{"compound": "pseudomorphic Ni on Pd(111)", "method": "r2SCAN+rVV10", "remark": "this method missed its lab check on wetting; the slab's magnetism may be an artefact", "differential formation energy per atom of monolayer 1, unstrained bulk metal reference (wetting if negative) [eV]": 0.41, "energy per atom to add ML 2, referenced to strain-free bulk metal [eV]": 0.15, "areal energy cost of depositing the first monolayer from the bulk metal (negative if favorable) [J/m2]": 0.99, "average energy per atom to desorb the whole first monolayer as free atoms [eV]": 4.44, "energy change per atom on swapping the first monolayer with the substrate's outermost layer [eV]": -0.57}